DFT results

Task: estimate the HSE06 ΔSCF on r2SCAN+rVV10 geometries result for a surface F atom (bonded to Hf; 0.5 Å below the adsorbate-free surface's top heavy atom) beside intact adsorbed iPrOH on monoclinic HfO₂(-111) fluorinated to 18.3 F atoms/nm² (at a coverage of 0.76/nm²) (remark: its lab check passed, but had no case like this; the surface is metastable, as it has a lower form; a bond of the surface opens).
Answer: core-level F 1s binding energy (from the vacuum level of the adsorbate-free surface, calibrated to one measured line) 691.16 eV

Task: estimate the HSE06 ΔSCF on r2SCAN+rVV10 geometries result for an F atom (bonded to Al of the surface) of reacted F2 (split into 2 × F (on Al)) on a-Al₂O₃ with OH coverage of 7.2 nm⁻² (at a coverage of 0.90/nm²) (remark: its lab check passed, but had no case like this; one small patch, and a learned potential made the glass; the surface is metastable, as it has a lower form; other products may be lower).
Answer: core-level F 1s binding energy (from the vacuum level of the adsorbate-free surface, calibrated to one measured line) 690.34 eV